Formula & Case & Functional & Remark & Result \\
\hline
β-Si$_3$N$_4$ & C–B complex (CN–BSi), charge +1, spin 1/2, on the N site with 3 Si at a mean 1.73 Å, about C1 symmetry, nucleus: Si with 4 N at 1.71 to 1.91 Å, 2.81 Å from the atom with the most spin & HSE06 & the isotropic part lacks core polarization & ²⁹Si isotropic hf coupling (A$_{xx}$ + A$_{yy}$ + A$_{zz}$)/3 -55.6 MHz; A$_{dip}$(²⁹Si) (A∥ = A$_{iso}$ + 2A_dip) -3.81 MHz \\
a free-standing (100) film of 6 cation layers cut from antipolar orthorhombic (Pbca) HfO2 & indexed on a 10.0 × 5.2 × 5.0 Å cell, at +3% biaxial strain, bare & LDA on r²SCAN+rVV10 geometries & not checked against measurements & relative energy of the identically strained bulk counterpart (unstrained monoclinic P21/c bulk taken as zero) 145.1 meV per cation \\
tetragonal (P42/nmc) HfO2 with Gd on 6.25% of the cation sites, Ce on 3.12% of the cation sites and compensating vacancies on 1.56% of the O sites & stress-free, one quasi-random Hf29Gd2CeO63 cell & r2SCAN & not checked against measurements; the tetragonal cell has distorted in this method & shortest pseudocubic lattice parameter 5.115 Å; middle pseudocubic lattice parameter 5.115 Å; longest pseudocubic lattice constant 5.204 Å \\
elementary step *MoI$_3$ → *MoI$_2$ + *I on tetragonal-phase MoSi$_2$(110) with mixed Mo/Si termination & - & harmonic transition-state theory on r²SCAN+rVV10//rev-vdW-DF2 & the same calculation in rev-vdW-DF2 missed its lab check on barriers; the saddle has no imaginary mode on a rigid slab & log10 of the rate constant of the forward reaction in s⁻¹ at 200 °C 6.4; log10 of the rate constant of the forward reaction in s⁻¹ at 300 °C 7.4; log10 of the rate constant of the forward reaction in s⁻¹ at 400 °C 8.1; log10 of the reverse reaction rate per site in s⁻¹ at unit coverages and 300 °C 9.9 \\